Sc2Si9B36C in Cm, (20-1) surface, ending in 2 Sc over Si, from the bulk band edges by DFT (r2SCAN) → electron affinity 4.1 eV
manganese cobalt phosphide (MnCoP) in No. 62, (001)-oriented surface, Mn-terminated, with P beneath by DFT (r2SCAN) → moment within spheres of topmost atoms (Mn) 3.84 μB
monoclinic Ga₂O₃, (Al_Ga + N_O) complex by hybrid DFT (HSE06) (remark: Al_Ga–N_O(+5) may not be converged; Al_Ga–N_O(+4) has rearranged away from the named sites; the host may rearrange around Al_Ga–N_O(+4); the host may rearrange around Al_Ga–N_O(+5)) → transition level above valence band (+5/+4) 0.61 eV, transition level below conduction band (+5/+4) 3.57 eV
zircon-type YAsO4 in I41/amd, interstitial O by hybrid DFT (HSE06) (remark: further charges may be stable) → transition level above valence band (+2/+1) 0.41 eV, transition level below conduction band (+2/+1) 5.71 eV, transition level above valence band (+1/0) 1.34 eV, transition level below conduction band (+1/0) 4.77 eV, transition level above valence band (0/-2) 3.37 eV, transition level below conduction band (0/-2) 2.75 eV
diamond (C), (P_C + S_C) complex by hybrid DFT (HSE06) (remark: P_C–S_C(+3) may not be converged; shallow levels aren't counted) → highest stable charge 3 e
niobium nickel telluride (NbNi₂Te₃) in No. 11 by r²SCAN+rVV10 → exfoliation energy 23.2 meV/Å², exfoliation energy 77 meV/atom, layer states at Fermi level 0.36 per eV per atom, layer work function 4.75 eV, layer thickness between outermost nuclei 3.88 Å
barium aluminum oxide (BaAl₄O₇) in No. 62, N_O, 8d: 0.19, 0.53, 0.15 by hybrid DFT (HSE06) → transition level above valence band (+3/+2) 0.53 eV, transition level below conduction band (+3/+2) 5.50 eV, transition level above valence band (0/-1) 2.38 eV, transition level below conduction band (0/-1) 3.65 eV
K4 P2 Pd1 S8 in No. 2, neutral V_S, Wyckoff 2i, x = 0.22, y = 0.53, z = 0.82, sulfur-rich growth by r²SCAN+rVV10 → unrelaxed formation energy 1.74 eV, change of net moment 0.0 μB
bixbyite In2O3 in Ia-3, C on O's site next to interstitial H by hybrid DFT (HSE06) (remark: the host may rearrange around C_O–H_i(+3)) → transition level above valence band (+3/+1) 2.24 eV, transition level below conduction band (+3/+1) 0.36 eV
rubidium titanium bromide (RbTi₂Br₉) in No. 13, Al_Ti by DD-RSH-CAM (remark: further charges may be stable) → transition level above valence band (0/-1) 1.34 eV, transition level below conduction band (0/-1) 2.55 eV
zinc-blende ZnSe(100) slab, terminated by a half layer of Zn, with Se beneath by DFT (r2SCAN) → tensile surface stress averaged over directions -0.2 N/m
scandium fluoride (ScF₃) in No. 221, Scᵢ, at the chemical potential limit most favorable to the defect by r²SCAN with HSE06 band edges → formation energy with Fermi level at valence band top (charge +3) -18.73 eV, formation energy with Fermi level at valence band top (charge +2) -12.63 eV, formation energy with Fermi level at valence band top (charge 0) 2.56 eV
CdZnSe2 in P-4m2, N on Se's site, in the growth that favours it most by r²SCAN+rVV10 with HSE06 band edges (remark: further charges may be stable) → formation energy with Fermi level in mid gap 2.37 eV
intermetallic GaBi in No. 11 by r²SCAN+rVV10 → exfoliation energy 38.8 meV/Å², exfoliation energy 104 meV/atom, layer states at Fermi level 0.43 per eV per atom, layer work function 4.10 eV, layer thickness between outermost nuclei 6.42 Å
α-quartz SiO₂ in No. 154, (Oᵢ + Oᵢ) complex by hybrid DFT (HSE06) → transition level above valence band (+1/0) 0.82 eV, transition level below conduction band (+1/0) 6.96 eV, transition level above valence band (0/-1) 4.24 eV, transition level below conduction band (0/-1) 3.54 eV, transition level above valence band (-1/-2) 5.23 eV, transition level below conduction band (-1/-2) 2.55 eV
gallium telluride (Ga₂Te₃) in No. 9, Si_Ga, Wyck. 4a, frac. coords. 0.03 0.25 0.5, most defect-favoring growth limit by r²SCAN+rVV10 with HSE06 band edges (remark: further charges may be stable) → formation energy with Fermi level in mid gap 0.81 eV
Am1 Br2 S2 in No. 12 by r²SCAN+rVV10 → formation energy -1.2 eV per atom
C₁₄H₁₈Cu₂N₂O₁₄(010) slab in No. 2, terminated by a half layer of H, with HO (out of HO₂N), CuO (out of CuCHO), O, HO, O (out of HO) and 2 C beneath, from the bulk band edges by r²SCAN+rVV10 → ionization potential 6.4 eV
rock-salt MnS, vacancy-mediated S self-diffusion, ion charge: -2, path: the easiest by r²SCAN on a learned potential's paths → migration barrier 1.46 eV
intermetallic La₂IrGa₁₀(001) slab in No. 139, Ga-terminated, with 2 Ga beneath and, on the other side, La-terminated, with Ga beneath by DFT (r2SCAN) → mean surface energy 1.02 J/m², mean tensile surface stress averaged over directions 0.0 N/m
spinel Y2MgS4 in Fd-3m, Li on Mg's site by r²SCAN with HSE06 band edges (remark: further charges may be stable) → transition level above valence band (+3/-1) 0.32 eV, transition level below conduction band (+3/-1) 2.47 eV
hafnium zirconium oxide (Hf₇ZrO₁₆) in No. 1, N_O, 1a (0.68, 0.43, 0.3) by hybrid DFT (HSE06) (remark: further charges may be stable) → transition level above valence band (+3/-1) 1.72 eV, transition level below conduction band (+3/-1) 4.18 eV
strontium indium phosphide (Sr₃In₂P₄) in No. 58, (010)-oriented surface, Sr-terminated, with P beneath by r²SCAN+rVV10 → outer atoms move out from slab middle (Sr) -0.22 Å
α-quartz GeO₂ in No. 152, (F_O + Hf_Ge) complex by DFT (r2SCAN) (remark: F_O–Hf_Ge(-1) has rearranged away from the named sites) → metastable transition level above valence band (0/-1) 2.84 eV